Simulation summary

As measured, Pt (Fm-3m) has a Poisson's ratio of 0.39 (fcc, 293 K), a longitudinal speed of sound of 3900 m/s, or 3.9 km/s (298 K), a transverse speed of sound of 1690 m/s (fcc) and a Debye temperature of 230 K (approximate value).
Task: estimate the r²SCAN result for platinum [Fm3̄m, no. 225].
Answer: Poisson's ratio (Hill average) 0.408, longitudinal speed of sound in a polycrystal 4.042 km/s, transverse speed of sound in a polycrystal 1.592 km/s and elastic Debye temperature 216.2 K

Task: estimate the r²SCAN result for SnTi₂In₃O₆ [C2/m, no. 12].
Answer: Poisson's ratio (Hill average) 0.297, longitudinal speed of sound in a polycrystal 5.914 km/s, transverse speed of sound in a polycrystal 3.176 km/s and elastic Debye temperature 432.1 K